Calculated properties

[PBE0-D3(BJ)/SMD//B3LYP-D4 with 12 explicit outer waters] binding of the C6H4NO2⁻ anion to [Zn(H2O)6]²⁺ yielding [Zn(C6H4NO2)(H2O)4]⁺ + 2 H2O in water, ligand, in any protonation state: picolinate (remark: the same calculation in ωB97M-V/SMD missed its lab check; the method's mean absolute error on like measurements is 2.2 log units): log10 of the stability constant at 25 °C = 8.5
[ωB97M-V/SMD//B3LYP-D4 with 12 explicit outer waters] displacement of one H2O from [Cu(H2O)6]²⁺(aq) by C2H3O2⁻(aq) to form [Cu(C2H3O2)(H2O)5]⁺(aq), ligand, in any protonation state: acetate (remark: this method missed its lab check; the method's mean absolute error on like measurements is 1.8 log units): log10 of the stability constant at 25 °C = 2.7, standard reaction Gibbs energy at 25 °C = -15.5 kJ mol⁻¹
[ωB97M-V/C-PCM//B3LYP-D4 with no outer waters] binding of the CH2N5⁻ anion to [Hg(H2O)6]²⁺ yielding [Hg(CH3N5)(OH)(H2O)2]⁺ + 3 H2O in water, ligand, in any protonation state: 5-aminotetrazolate (remark: the same calculation in ωB97M-V/SMD missed its lab check): log10 of the stability constant at 25 °C = 16.9
[PBE0-D3(BJ)/SMD//B3LYP-D4 with 12 explicit outer waters] binding of F⁻ to [Sn(H2O)5]²⁺ in water to give [SnF(H2O)3]⁺ and 2 H2O (remark: the same calculation in ωB97M-V/SMD missed its lab check; the method's mean absolute error on like measurements is 2.2 log units): log10 of the stability constant at 25 °C = 4.6
[PBE0-D3(BJ)/SMD//B3LYP-D4 with no outer waters] formation of [Sn(C3H4N2)(H2O)3]²⁺ from [Sn(H2O)5]²⁺ and C3H4N2 with release of 2 H2O in aqueous solution, ligand, in any protonation state: imidazole (remark: the same calculation in ωB97M-V/SMD missed its lab check; the method's mean absolute error on like measurements is 8.8 log units): log10 of the stability constant at 25 °C = 5.6
[PBE0-D3(BJ)/SMD//B3LYP-D4 with 12 explicit outer waters] the aqueous equilibrium [Pd(H2O)4]²⁺ + C2H7NO ⇌ [Pd(C2H7NO)(H2O)2]²⁺ + 2 H2O, ligand, in any protonation state: ethanolamine (remark: the same calculation in ωB97M-V/SMD missed its lab check; the method's mean absolute error on like measurements is 2.2 log units; a structure keeps a stray imaginary mode): log10 of the stability constant at 25 °C = 11.6
[DLPNO-CCSD(T)/CBS//B3LYP-D4 plus ωB97M-V/SMD solvation with no outer waters] the aqueous equilibrium [SnF5(H2O)]⁻ + F⁻ ⇌ [SnF6]²⁻ + H2O (remark: the same calculation in ωB97M-V/SMD missed its lab check; the method's mean absolute error on like measurements is 9.5 log units): log10 of the stability constant at 25 °C = 18.8
[ωB97M-V/SMD//B3LYP-D4 with no outer waters] displacement of one H2O from [Co(H2O)6]²⁺(aq) by CH2N5⁻(aq) to form [Co(CH2N5)(H2O)5]⁺(aq), ligand, in any protonation state: 5-aminotetrazolate (remark: this method missed its lab check; the method's mean absolute error on like measurements is 8.1 log units): log10 of the stability constant at 25 °C = 5.3, standard reaction Gibbs energy at 25 °C = -30.0 kJ mol⁻¹
[LC-ωPBE-D3(BJ)/SMD//B3LYP-D4 with no outer waters] the aqueous equilibrium [Mn(HO2)(H2O)5]⁺ + HO2⁻ ⇌ [Mn(HO2)2(H2O)4] + H2O, ligand, in any protonation state: peroxide (remark: the same calculation in ωB97M-V/SMD missed its lab check; the method's mean absolute error on like measurements is 8.8 log units): log10 of the stability constant at 25 °C = 6.2
[ωB97M-V/C-PCM//B3LYP-D4 with no outer waters] [FeF2(H2O)4]⁺ + F⁻ ⇌ [FeF3(H2O)3] + H2O in water (remark: the same calculation in ωB97M-V/SMD missed its lab check): log10 of the stability constant at 25 °C = 20.2
[PBE0-D3(BJ)/SMD//B3LYP-D4 with 12 explicit outer waters] [AuCl2(H2O)2]⁺ + Cl⁻ ⇌ [AuCl3(H2O)] + H2O in water (remark: the same calculation in ωB97M-V/SMD missed its lab check; the method's mean absolute error on like measurements is 2.2 log units): log10 of the stability constant at 25 °C = 4.3
[PBE0-D3(BJ)/SMD//B3LYP-D4 with no outer waters] reaction of [Zn(NH3)(H2O)5]²⁺ with NH3 in water to give [Zn(NH3)2(H2O)4]²⁺ and H2O (remark: the same calculation in ωB97M-V/SMD missed its lab check; the method's mean absolute error on like measurements is 8.8 log units): log10 of the stability constant at 25 °C = 4.7